Computed values

Compound & Space group & System & Theory & Result & expt. \\
\hline
orthorhombic V$_2$TaSn & #63 & -1.5% (001) biaxial strain & BLYP & D(E) averaged from about 0.2 eV below to about 0.2 eV above E$_F$ 0.920 states/eV per atom & - \\
tetragonal magnesium silicide & #129 & - & LAK & D(E) averaged from about 0.2 eV below to about 0.2 eV above E$_F$ 0.239 states/eV per atom & - \\
trigonal In$_3$AlAs$_2$Bi$_2$ & #156 & using the In$_3$AlAs$_2$Sb$_2$ cell parameters & optB88-vdW & D(E) averaged from about 0.2 eV below to about 0.2 eV above E$_F$ 0.133 states/eV per atom & - \\
TaPtAl & Imma & - & HSEsol & D(E) averaged from about 0.2 eV below to about 0.2 eV above E$_F$ 0.420 states/eV per atom & - \\
CaAgZn2 & R-3m & - & HSE & D(E) averaged from about 0.2 eV below to about 0.2 eV above E$_F$ 0.362 states/eV per atom; average Fermi velocity 9.897 10⁵ m/s & - \\
tetragonal BaNi$_2$P$_2$ & #139 & +2.4% (001) biaxial strain & GGA-PBEsol & D(E) averaged from about 0.2 eV below to about 0.2 eV above E$_F$ 0.710 states/eV per atom; energy relative to the unstrained structure 5.983 meV atom⁻¹; half-trace of the in-plane stress tensor (compression negative) 2.556 GPa & - \\
trigonal ZnHg$_2$Cu$_3$ & #164 & - & GGA-PBEsol & D(E) averaged from about 0.2 eV below to about 0.2 eV above E$_F$ 0.234 states/eV per atom & - \\
cubic LiMoOsGa & #216 & - & r2SCAN+SOC & D(E) averaged from about 0.2 eV below to about 0.2 eV above E$_F$ 0.105 states/eV per atom & - \\
rhombohedral Al$_5$N$_4$ & #166 & - & optB88-vdW & D(E) averaged from about 0.2 eV below to about 0.2 eV above E$_F$ 0.041 states/eV per atom & - \\
rhombohedral B$_2$NAs & #160 & using the B$_2$NP cell parameters & GGA-PBEsol & D(E) averaged from about 0.2 eV below to about 0.2 eV above E$_F$ 0.075 states/eV per atom & - \\
orthorhombic yttrium monosilicide & #63 & using the LuSi cell parameters & r²SCAN & D(E) averaged from about 0.2 eV below to about 0.2 eV above E$_F$ 0.475 states/eV per atom; average Fermi velocity 4.578 10⁵ m/s & - \\
tetragonal SrTi$_2$Pt$_2$ & #139 & - & HSE12s & D(E) averaged from about 0.2 eV below to about 0.2 eV above E$_F$ 0.548 states/eV per atom & - \\
tetragonal HfTaRh$_6$ & #123 & - & rev-vdW-DF2 & D(E) averaged from about 0.2 eV below to about 0.2 eV above E$_F$ 0.633 states/eV per atom & - \\
trigonal Pt$_3$Li$_2$ & #164 & - & HSE & D(E) averaged from about 0.2 eV below to about 0.2 eV above E$_F$ 0.257 states/eV per atom & - \\
MoNi & Pmma & - & DFT-LDA & D(E) averaged from about 0.2 eV below to about 0.2 eV above E$_F$ 0.901 states/eV per atom & - \\
tetragonal In$_2$PdNi & #123 & - & HISS & D(E) averaged from about 0.2 eV below to about 0.2 eV above E$_F$ 0.238 states/eV per atom; average Fermi velocity 12.76 10⁵ m/s; Hill-averaged shear modulus G$_H$ 48.81 GPa; VRH Young's modulus 131.1 GPa; elastic stiffness c11 219.5 GPa; elastic stiffness c12 77.06 GPa & - \\
cubic Mo$_6$RuCo & #200 & - & r2SCAN+rVV10 & D(E) averaged from about 0.2 eV below to about 0.2 eV above E$_F$ 1.009 states/eV per atom; near-E$_F$ spin polarization -0.31 %; maximum site-projected spin moment 1.790 μ_B & - \\
trigonal TaCo$_2$P$_2$ & #164 & using the ZrCo$_2$P$_2$ cell parameters & HSE & D(E) averaged from about 0.2 eV below to about 0.2 eV above E$_F$ 0.396 states/eV per atom & - \\
tetragonal LuTi$_2$Ga$_4$ & #139 & [001] axis strained uniaxially by +1.2% & DFT-LDA & D(E) averaged from about 0.2 eV below to about 0.2 eV above E$_F$ 0.834 states/eV per atom & - \\
Cu5Si & P-62m & - & r2SCAN-L & D(E) averaged from about 0.2 eV below to about 0.2 eV above E$_F$ 0.322 states/eV per atom & - \\
WRuIrCo & Pmmm & - & AM05 & D(E) averaged from about 0.2 eV below to about 0.2 eV above E$_F$ 0.519 states/eV per atom; average Fermi velocity 4.781 10⁵ m/s & - \\
TiAgZnIn & P4mm & - & HISS & D(E) averaged from about 0.2 eV below to about 0.2 eV above E$_F$ 0.364 states/eV per atom; average Fermi velocity 6.044 10⁵ m/s & - \\
orthorhombic PtPdAgZn & #47 & - & GGA-PBEsol & D(E) averaged from about 0.2 eV below to about 0.2 eV above E$_F$ 0.415 states/eV per atom; average Fermi velocity 6.330 10⁵ m/s; Hill-averaged shear modulus G$_H$ 54.69 GPa; VRH Young's modulus 148.9 GPa; polarization-averaged intraband plasma energy 6.458 eV; directionally averaged resistivity–mean free path product 9.823 10⁻¹⁶ Ω m² & - \\
tetragonal TiZn$_2$Al & #123 & - & GGA-PBEsol & D(E) averaged from about 0.2 eV below to about 0.2 eV above E$_F$ 0.380 states/eV per atom; average Fermi velocity 5.143 10⁵ m/s; Hill-averaged shear modulus G$_H$ 79.10 GPa; VRH Young's modulus 193.4 GPa; elastic stiffness c11 202.1 GPa; elastic stiffness c12 73.79 GPa & - \\
orthorhombic TiPSe & #71 & using the ZrPSe cell parameters & HSE & D(E) averaged from about 0.2 eV below to about 0.2 eV above E$_F$ 0.180 states/eV per atom & - \\
tetragonal MoIr$_4$Al$_3$ & #123 & - & r²SCAN & D(E) averaged from about 0.2 eV below to about 0.2 eV above E$_F$ 0.665 states/eV per atom & - \\
monoclinic K$_6$Zn$_3$O & #12 & using the K$_6$Hg$_3$O cell parameters & rev-vdW-DF2 & D(E) averaged from about 0.2 eV below to about 0.2 eV above E$_F$ 0.438 states/eV per atom & - \\
orthorhombic Mg$_3$RhGa$_2$ & #71 & - & optB86b-vdW & D(E) averaged from about 0.2 eV below to about 0.2 eV above E$_F$ 0.457 states/eV per atom & - \\
tetragonal FeCo$_2$Pt & #123 & - & r²SCAN & D(E) averaged from about 0.2 eV below to about 0.2 eV above E$_F$ 0.700 states/eV per atom; average Fermi velocity 4.203 10⁵ m/s; near-E$_F$ spin polarization -67.32 %; maximum site-projected spin moment 3.167 μ_B & - \\
orthorhombic Hf$_2$CoSn$_3$ & #65 & - & WC & D(E) averaged from about 0.2 eV below to about 0.2 eV above E$_F$ 0.852 states/eV per atom & - \\
Heusler Co2MnGa & Fm-3m & +3% uniaxial strain along [111] & HSE & D(E) averaged from about 0.2 eV below to about 0.2 eV above E$_F$ 0.257 states/eV per atom; near-E$_F$ spin polarization -2.59 %; maximum site-projected spin moment 4.034 μ_B & unstrained Co2MnGa (L21, Fm-3m): ordered moment 3 μB (for Mn) \\
trigonal Hf$_2$TiSe$_3$Te$_3$ & #156 & [11$\bar{2}$0] axis strained uniaxially by +1.5% & rVV10 & D(E) averaged from about 0.2 eV below to about 0.2 eV above E$_F$ 0.295 states/eV per atom; energy relative to the unstrained structure 1.477 meV atom⁻¹; uniaxial stress (+ tensile, − compressive) 1.166 GPa & - \\